Simulation summary

Y2CoRhC in P4/mmm by r2SCAN => shear modulus 59.8 GPa, Young's modulus 154 GPa, Poisson ratio 0.29, density 6.71 g/cm³, hydrostatic bulk modulus 120 GPa, universal anisotropy index 1.4
Nd3CuSiS7 in P63 by r2SCAN => shear modulus 37.9 GPa, Young's modulus 96.7 GPa, Poisson ratio 0.28, density 4.78 g/cm³, hydrostatic bulk modulus 71.7 GPa, universal anisotropy index 0.06; vs experimental value: density 4.901 g/cm³ (hexagonal, calculated from X-ray cell)
CuMn2CrO6 in P1 by r2SCAN+U => shear modulus 82.8 GPa, Young's modulus 217 GPa, Poisson ratio 0.31, density 5.41 g/cm³, hydrostatic bulk modulus 187 GPa, universal anisotropy index 0.45
MnO2 in P42/m by r2SCAN+U => shear modulus 33.5 GPa, Young's modulus 89.9 GPa, Poisson ratio 0.34, density 3.46 g/cm³, hydrostatic bulk modulus 91.9 GPa, universal anisotropy index 28; vs experimental value: MnO2 (phase not stated): density 5 g/cm³ (298 K); MnO2 (pyrolusite, P42/mnm): bulk modulus 260 GPa (isothermal)
SrSc2Ga4 in Immm by r2SCAN => shear modulus 36.3 GPa, Young's modulus 91.5 GPa, Poisson ratio 0.26, density 4.93 g/cm³, hydrostatic bulk modulus 61.0 GPa, universal anisotropy index 2.1
RhPt5Zn4 in P4/mmm by r2SCAN => shear modulus 77.8 GPa, Young's modulus 208 GPa, Poisson ratio 0.33, density 15.6 g/cm³, hydrostatic bulk modulus 208 GPa, universal anisotropy index 0.56
Cu2HfSeS2 in C2/m by r2SCAN => shear modulus 25.2 GPa, Young's modulus 66.2 GPa, Poisson ratio 0.32, density 6.51 g/cm³, hydrostatic bulk modulus 53.9 GPa, universal anisotropy index 2.0
La2Ir4CuGe3 in P-4m2 by r2SCAN => shear modulus 52.0 GPa, Young's modulus 141 GPa, Poisson ratio 0.35, density 12 g/cm³, hydrostatic bulk modulus 161 GPa, universal anisotropy index 0.05
Ba4InTaO8 in Cmmm by r2SCAN => shear modulus 53.1 GPa, Young's modulus 137 GPa, Poisson ratio 0.29, density 6.97 g/cm³, hydrostatic bulk modulus 111 GPa, universal anisotropy index 0.13
V5Mn4Ga in P4/mmm by r2SCAN => shear modulus 70.5 GPa, Young's modulus 170 GPa, Poisson ratio 0.20, density 6.62 g/cm³, hydrostatic bulk modulus 95.4 GPa, universal anisotropy index 0.57
Pr3Si6N11 in P4bm by r2SCAN => shear modulus 108 GPa, Young's modulus 266 GPa, Poisson ratio 0.23, density 4.96 g/cm³, hydrostatic bulk modulus 162 GPa, universal anisotropy index 0.20
SmPS4 in I41/acd by r2SCAN => shear modulus 23.1 GPa, Young's modulus 58.6 GPa, Poisson ratio 0.27, density 3.61 g/cm³, hydrostatic bulk modulus 41.9 GPa, universal anisotropy index 0.17
Ca2RhIrN2 in Pmmm by r2SCAN => shear modulus 54.3 GPa, Young's modulus 140 GPa, Poisson ratio 0.29, density 6.85 g/cm³, hydrostatic bulk modulus 74.2 GPa, universal anisotropy index 4.5
ordered Ba0.75Ca0.25Al2 in R3m by r2SCAN => shear modulus 33.2 GPa, Young's modulus 80.6 GPa, Poisson ratio 0.21, density 3.76 g/cm³, hydrostatic bulk modulus 46.8 GPa, universal anisotropy index 0.03
V2WMn in P4/mmm by r2SCAN => shear modulus 107 GPa, Young's modulus 258 GPa, Poisson ratio 0.21, density 10.1 g/cm³, hydrostatic bulk modulus 149 GPa, universal anisotropy index 0.06
C17H9Cl2NO3Pb in P-1 by r2SCAN+rVV10 => shear modulus 5.0 GPa, Young's modulus 13.5 GPa, Poisson ratio 0.34, density 2.48 g/cm³, hydrostatic bulk modulus 11.9 GPa, universal anisotropy index 4.5
Co4NiRhIr2 in P4/mmm by r2SCAN => shear modulus 104 GPa, Young's modulus 272 GPa, Poisson ratio 0.30, density 13.1 g/cm³, hydrostatic bulk modulus 232 GPa, universal anisotropy index 1.0
ZrTa4Nb5 in P4/mmm by r2SCAN => shear modulus 42.6 GPa, Young's modulus 118 GPa, Poisson ratio 0.38, density 11.5 g/cm³, hydrostatic bulk modulus 168 GPa, universal anisotropy index 0.17
W4Mo5 in I4/mmm by r2SCAN => shear modulus 143 GPa, Young's modulus 368 GPa, Poisson ratio 0.29, density 14.2 g/cm³, hydrostatic bulk modulus 295 GPa, universal anisotropy index 0.11
TiSbTe4 in C2/m by r2SCAN+rVV10 => shear modulus 14.1 GPa, Young's modulus 37.0 GPa, Poisson ratio 0.31, density 6.25 g/cm³, hydrostatic bulk modulus 28.0 GPa, universal anisotropy index 2.9
Mo2GaC in C2/m by r2SCAN => shear modulus 97.9 GPa, Young's modulus 253 GPa, Poisson ratio 0.29, density 8.54 g/cm³, hydrostatic bulk modulus 200 GPa, universal anisotropy index 0.41; vs experimental value: Mo2GaC (P63/mmc): density 8.79 g/cm³ (theoretical density from lattice parameters)
CoCu3Ga6 in P3m1 by r2SCAN => shear modulus 57.6 GPa, Young's modulus 148 GPa, Poisson ratio 0.29, density 7.73 g/cm³, hydrostatic bulk modulus 116 GPa, universal anisotropy index 0.63
IrO2 in P42/mnm by r2SCAN => shear modulus 109 GPa, Young's modulus 290 GPa, Poisson ratio 0.34, density 11.7 g/cm³, hydrostatic bulk modulus 292 GPa, universal anisotropy index 3.4; vs experimental value: density 11.66 g/cm³ (tetragonal)
Tl3CoCl5 in I4/mcm by r2SCAN+U+rVV10 => shear modulus 10.7 GPa, Young's modulus 28.1 GPa, Poisson ratio 0.31, density 5.75 g/cm³, hydrostatic bulk modulus 24.1 GPa, universal anisotropy index 0.85